Simulation summary

- interstitial H in the subsurface of Si-terminated tetragonal MoSi2(112), 1.2 H atoms/nm², most stable site 2.15 to 4.3 Å deep: BEEF-vdW on rescaled rev-vdW-DF2 geometries (remark: the same calculation in rev-vdW-DF2 missed its lab check on pure metals) absorption energy (H taken from gaseous ½ H2, negative if exothermic) 1.11 eV, energy relative to H on the surface 1.60 eV
- interstitial Cl in the subsurface of Al/Ir-terminated IrAl(110), 2.0 Cl atoms/nm², most stable site 2.15 to 4.3 Å deep: r2SCAN+rVV10 on rescaled rev-vdW-DF2 geometries (remark: the same calculation in rev-vdW-DF2 missed its lab check on pure metals; a whole plane shifted sideways, so it may depend on the slab's size) absorption energy (Cl taken from gaseous HCl minus ½ H2, negative if exothermic) 8.50 eV, energy relative to Cl on the surface 9.49 eV